First-principles data

polar Pca2₁ phase of HfO2 with 3.12 cat.% Mg and 6.25 cat.% Nb, stress-free, one quasi-random Hf29Nb2MgO64 cell; LDA (remark: not checked against measurements); lattice parameter a: 5.175 angstrom; lattice constant b: 4.964 angstrom; lattice constant c: 4.989 angstrom
α-GeSe [Pnma], interstitial Cu, with the pure elements as reservoirs; HSE06 (remark: a lower state may be missing; not checked against measurements); formation energy at the VBM for charge state +1: -0.07 eV
amorphous ternary oxide containing indium and zinc in a mole ratio of 1 to 3, Zn atom (bonded to 3 O; to 4 O without the defect; 2.53 Å from the defect) at an O vacancy (charge 0; the missing O was bonded to 3 In and 1 Zn; nearest metals In at 1.8 Å, In at 2.0 Å, Zn at 2.5 Å, In at 2.7 Å and In at 3.5 Å); HSE06 on r2SCAN geometries (remark: such values missed their lab check; a learned potential made the glass; it may ionize in a larger cell); ⁶⁷Zn quadrupole coupling C_Q (eQV_zz/h): 33.8 MHz
amorphous 3:1:1 indium-gallium-zinc oxide, O atom (bonded to 1 In, 1 Ga and 2 Zn at 1.94 to 2.28 Å), defect-free, quenched sample 7; LAK on r2SCAN geometries (remark: such values missed their lab check; a learned potential made the glass); nuclear quadrupole coupling constant C_Q of ¹⁷O: -2.39 MHz
amorphous 2:1:3 indium-gallium-zinc oxide, O atom (neighbours Zn at 2.00 Å (which has 4 O), Zn at 2.02 Å (4 O), Zn at 2.07 Å (4 O), In at 2.12 Å (4 O); 2.32 Å from the defect) at an O vacancy (charge +2; the missing O was bonded to 2 In and 1 Zn; nearest metals Zn at 2.1 Å, In at 2.4 Å, In at 2.8 Å, Zn at 3.1 Å and Zn at 3.1 Å); r2SCAN with half a core hole (remark: such values missed their lab check; a learned potential made the glass; includes a lasting rearrangement of the glass); defect-induced shift of the same atom's O K-edge onset: 0.13 eV; shift in the center of gravity of the O K-edge absorption relative to the same atom without the defect: -0.28 eV
amorphous ternary oxide containing gallium and zinc in a mole ratio of 1 to 5, O atom (bonded to 4 Zn at 1.90 to 1.97 Å), defect-free, quenched sample 5; r2SCAN with semicore states (remark: such values missed their lab check; a learned potential made the glass); nuclear quadrupole coupling constant C_Q of ¹⁷O: -1.58 MHz
W at the Σ3(112)[1-10] symmetric tilt GB in fcc Rh, substituting for Rh, 1.41 solute atoms per nm²; LAK + Landauer transport (remark: the same calculation in r2SCAN missed its lab check on pure metals' clean boundaries; the solute hardly binds there; the solute's site lies off the boundary plane; may not be converged); change in specific resistance relative to the clean grain boundary: 0.047 fΩ m²; areal resistance: 0.395 fΩ m²; mean electron reflection probability: 47.9 %; area-normalised Landauer conductance, G/A: 1.214 ×10¹⁵ S/m²
surface-hydroxylated m-ZrO2(-111) (4.5 OH_br/nm²), surface O atom (bonded to 2 H and Zr; donating an H bond to I; 1.0 Å above the adsorbate-free surface's top heavy atom) beside reacted HI (split into I (on Zr) and H (on O)), coverage 0.75 per nm²; PBEsol ΔSCF on r2SCAN+rVV10 geometries (remark: its lab check passed, but had no case like this; other products may be lower); O 1s core-level binding energy (CLBE, from the surface's pre-adsorption vacuum level, aligned to one measured peak): 538.20 eV; O 1s CLS relative to the substrate component: 3.37 eV
F-covered AlN(0001) (3 F per 4 topmost Al), surface Al atom (bonded to 3 N, and to C of the adsorbate; 1.6 Å below the adsorbate-free surface's top heavy atom) beside reacted GaMe3 (split into C2H6Ga (on Al and F) and CH3 (on Al)), coverage 1.00 per nm²; r2SCAN ΔSCF on r2SCAN+rVV10 geometries (remark: its lab check passed, but had no case like this; the slab has an unscreened polarization field; other products may be lower); final-state component of the Al 2p3/2 CLS (referenced to the substrate line): 0.14 eV
aqueous complexation reaction [Mo(H2O)6]³⁺ + H3SiO4⁻ = [Mo(H3SiO4)(H2O)5]²⁺ + H2O, ligand, in any protonation state: silicate; ωB97M-V/C-PCM//B3LYP-D4 with no outer waters (remark: the same calculation in ωB97M-V/SMD missed its lab check); log K for binding at 25 °C: 29.9
Pt [Fm-3m], Br bound to a monovacancy, Br next to 12 Pt, including the vacancy's formation, Br taken from Br2 gas; r²SCAN (remark: not checked against measurements; run without spin, though r2SCAN would give the crystal moments); energy of solution ΔE_sol (ZPE not included): 2.85 eV; ZPE-corrected solution energy: 2.87 eV
interstitial H in amorphous In-Sb oxide (In:Sb = 5:1); r²SCAN (remark: a learned potential made the glass; not checked against measurements); σ_sites of the minimum single-hop proton hopping barrier to another O, q = +1: 0.23 eV
wurtzite GaN co-doped with Be (25% of cation sites) and Sn (25% of cation sites), stress-free, one quasi-random Ga24Be12Sn12N48 cell, uniform polarization reversal through the layered hexagonal structure; r2SCAN+rVV10; VTS per cation: 22.63 Å3; c/a (TS): 1.494; calculated bandgap energy (at the transition state): 0.55 eV
InF3(01-12), ligand transfer F* + Zn(CH3)2 → CH3* + ZnF(CH3), which hands CH3 to a top In atom (originally bonded to 6 F), 1.17 nm² cell; r2SCAN+rVV10; ZPE correction to E_ads before reaction: 0.01 eV
RuTi [Pm-3m], vacancy-assisted Mg migration, on Ti's site, paired with a vacancy of Ti, rich limits set by the pure elements or spontaneous vacancies, ignoring other compounds; optB86b-vdW on r2SCAN geometries (remark: the same calculation in r2SCAN missed its lab check; may not be converged with the cell's size; an upper bound; diffusion in real samples may be far faster); Ea for diffusion, equilibrium cv, Ru-rich: 4.83 eV; Ea for diffusion, equilibrium cv, Ti-rich: 6.36 eV
isolated Y adatom on H-covered Ru(0001) (1 ML H, fcc sites); r2SCAN+rVV10 (remark: this method missed its lab check on metal adatoms; one such structure, met by chance); adsorption energy relative to the gas-phase atom after incorporation into or restructuring of the surface: -5.101 eV